compound & space group & case & functional & cleavage energy E$_{cl}$ [J/m²] \\
\hline
SnZrSe$_{4}$ & C2/m, No. 12 & two-dimensional crystal, 4 layers & PBE+D3(BJ) & 0.42 \\